Calculated properties

Within LAK ΔSCF on r2SCAN geometries, the nearest metal to an H on metal at an O vacancy holding one H (charge +1) in InGaZnO4 in the amorphous phase (remark: not checked against measurements; a learned potential made the glass; without the cell's charged background, about 0.2 eV higher per unit of positive charge; some sites include a lasting rearrangement of the glass) is found to have a Ga 2p XPS binding-energy shift from the element's average in the defect-free film (mean over 22 Ga-occupied sites) of 0.13 eV, a lowest Ga 2p binding energy shift among 22 Ga sites with respect to the Ga average in the defect-free film of -0.31 eV, a Ga 2p core-level binding energy shift relative to the Ga average in the defect-free film (maximum over 22 sites where the atom is Ga) of 0.56 eV, a ΔBE(Ga 2p) vs. the defect-free film's Ga mean, avg. of the 15 sites bonded to 3 O + 1 H of 0.08 eV and a ΔBE(Ga 2p) vs. the defect-free film's Ga mean, avg. of the 7 sites bonded to 4 O + 1 H of 0.24 eV.